## CoSi2 (space group Fm-3m), free-standing 1.84 nm thick (111) film, 18 atomic layers, both faces Si-terminated and cut 0.77 Å above the next Co layer, with 8.2 O atoms/nm² adsorbed in an ordered layer on the top face, 300 K, current along [1-21]
r2SCAN results
remark: not checked against measurements
ballistic conductance per width (Fermi level shifted by -0.2 eV): 18.6 G₀/nm
ballistic conductance per width (Fermi level shifted by -0.1 eV): 17.7 G₀/nm
ballistic conductance per width (Fermi level shifted by +0.1 eV): 17.2 G₀/nm
ballistic conductance per width (Fermi level shifted by +0.2 eV): 15.9 G₀/nm

## Ir (space group Fm-3m), free-standing 1.11 nm thick (111) film, 5 atomic layers, with 7.8 Cl atoms/nm² adsorbed in an ordered layer on the top face, 300 K, current along [10-1]
RPBE on rescaled r²SCAN geometries results
remark: not checked against measurements; the adsorbed atoms are so close that they probably repel and overlap
ballistic conductance per width (Fermi level shifted by -0.2 eV): 20.9 G₀/nm
ballistic conductance per width (Fermi level shifted by -0.1 eV): 21.3 G₀/nm
ballistic conductance per width (Fermi level shifted by +0.1 eV): 20.2 G₀/nm
ballistic conductance per width (Fermi level shifted by +0.2 eV): 20.6 G₀/nm